DFT results

Within r2SCAN, LiZnN (lithium zinc nitride) (space group No. 216) is found to have a mean phonon frequency ⟨ω⟩ for Li atoms of 464 1/cm, a mean phonon frequency ⟨ω⟩ for Zn atoms of 173 1/cm and a mean phonon frequency ⟨ω⟩ for N atoms of 456 1/cm.
Sr₃BN₃ (space group No. 123) was studied in r2SCAN, where its upper limit of the phonon spectrum equals 1739 1/cm, its highest Γ-point LO phonon wavenumber equals 1739 1/cm, its average phonon wavenumber equals 347 1/cm, its θD (from mean phonon frequency) equals 665 K, its width of the widest forbidden frequency range between phonon bands equals 619 1/cm and its zero-point vibrational energy (ZPVE) equals 64.5 meV/atom.